First-principles data

rev-vdW-DF2 run on pristine Ge(100) in the p(2×2) asymmetric-dimer structure, band of the umbrella of CH3 bonded to N (2 modes per cell) at the reacting site after the step SiMe3(NMe2) → SiMe3* + NMe2*, simulation cell of 1.3 nm² (remark: not checked against measurements; the product may have lower forms) finished: IIR per cell (E ⊥ surface) = 1.8 km/mol
rev-vdW-DF2 run on zinc-blende ZnS(110) slab bearing two intact H2S, one SH and one H for every three surface Zn atoms, band of the Mo-O stretch of O bonded to Mo (the lower in wavenumber of 2 such; one mode per cell) at the reacting site after the step S-H* + MoO2Cl2 → S-MoO2Cl* + HCl, simulation cell of 1.2 nm² (remark: not checked against measurements; the product may have lower forms) finished: IIR per cell (E ⊥ surface) = 7.4 km/mol
DFT (PBEsol) run on bare monoclinic ZrO2(-111), band of the antisymmetric deformation of CH3 bonded to N (mixed with the umbrella of CH3 bonded to N; the higher in wavenumber of 2 such; 2 modes per cell) at the reacting site after the step SiMe3(NMe2) → SiMe3* + NMe2*, 1.3 nm² cell (remark: not checked against measurements; the product may have lower forms) finished: IIR per cell (E ⊥ surface) = 5.2 km/mol
rev-vdW-DF2 run on hydroxylated α-Al2O3(0001) (15.3 bridging OH/nm²), band of the C-C stretch of CH2 bonded to C and Ru (mixed with the umbrella of CH3 bonded to C; scissor of CH2 bonded to C and Ru; the higher in wavenumber of 2 such; one mode per cell) at the reacting site after the step Ru(dmbd)(CO)3 → Ru(dmbd)(CO)2* + CO (dmbd = 2,3-dimethylbutadiene), simulation cell of 1.4 nm² (remark: not checked against measurements; the product may have lower forms) finished: IIR per cell (E ⊥ surface) = 0.0 km/mol
DFT (PBEsol) run on α-cristobalite SiO2(101) with 4.9 single silanols per nm², band of the Si-O stretch of O bonded to Hf and Si (mixed with the bend of OH bonded to Hf and Si; one mode per cell) at the reacting site after the step O-HfCl2(OH)* + H2O → O-HfCl(OH)2* + HCl (earlier: HfCl4 binds at O-H and loses Cl as HCl, then H2O replaces the grafted group's Cl with OH, releasing HCl), 1.6 nm² cell (remark: not checked against measurements; the product may have lower forms) finished: IIR per cell (E ⊥ surface) = 2.9 km/mol
r2SCAN+rVV10 run on clean (110) surface of molybdenum, band of the symmetric stretch of H bonded to Mo and Si (mixed with the antisymmetric stretch of H bonded to Mo and Si; 2 modes per cell) at the reacting site after the step SiH4 → SiH3* + H*, simulation cell of 1.1 nm² (remark: not checked against measurements; the product may have lower forms) finished: IIR per cell (E ⊥ surface) = 20 km/mol
DFT (PBEsol) run on clean Si(001)-(2×1) surface, band of the symmetric N-H stretch of NH2 bonded to Ge (one mode per cell) at the reacting site after the step NH3(g) → NH2* + H* (at neighbouring atoms of two dimers in one row (bare Ge and bare Ge)), simulation cell of 2.4 nm² (remark: not checked against measurements; the product may have lower forms; rough, from few k-points) finished: absolute IR intensity A per cell (E ∥ surface, both directions summed) = 34 km/mol
DFT (PBEsol) run on Ru(0001)-(2×2)-O (hcp hollow, 1/4 ML), band of the C-H stretch of CH bonded to two C and Pt (the lower in wavenumber of 2 such; one mode per cell) at the reacting site after the step Pt(MeCp)Me3 → Pt(MeCp)Me2* + Me*, simulation cell of 1.0 nm² (remark: not checked against measurements; the product may have lower forms) finished: IIR per cell (E ⊥ surface) = 0.3 km/mol
DFT (PBEsol) run on amorphous InGaZnO4 with 6.9 OH/nm², band of the O-H stretch of hydrogen-bonded OH bonded to Ga and In (one mode per cell) at the reacting site after the step O-H* + O-SiH2(NEt2)* → (O)2SiH2* + HNEt2 (earlier: SiH2(NEt2)2 binds at O-H and loses NEt2 as HNEt2), simulation cell of 1.2 nm² (remark: not checked against measurements; one small patch, and a learned potential made the glass; the product may have lower forms; rough, from few k-points) finished: absolute IR intensity A per cell (E ∥ surface, both directions summed) = 2400 km/mol
DFT (PBEsol) run on bare Rh(111), band of the symmetric Mo-O stretch of O bonded to Mo and Rh (one mode per cell) at the reacting site after the step MoO2Cl2 → MoO2Cl* + Cl*, 1.0 nm² cell (remark: not checked against measurements; the product may have lower forms) finished: IIR per cell (E ⊥ surface) = 0.9 km/mol
rev-vdW-DF2 run on (0001) surface of β-Si3N4 bearing 6.0 NH2 and 6.0 NH per square nanometer, band of the antisymmetric C-H stretch of CH3 bonded to O (4 modes per cell) at the reacting site after the step N-H* + SiPh(OMe)3 → N-SiPh(OMe)2* + MeOH, simulation cell of 1.5 nm² (remark: not checked against measurements; the product may have lower forms) finished: IIR per cell (E ⊥ surface) = 12 km/mol
rev-vdW-DF2 run on Ir(111)-(2×2)-O (fcc hollow, 1/4 ML), band of the C-H stretch of CH bonded to two C and Ru (the higher in wavenumber of 2 such; 8 modes per cell) at the reacting site after the step RuCp2 → C10H9Ru* + H* (RuCp2 dissociates at a C-H bond of a ring), simulation cell of 1.0 nm² (remark: not checked against measurements; the product may have lower forms) finished: IIR per cell (E ⊥ surface) = 11 km/mol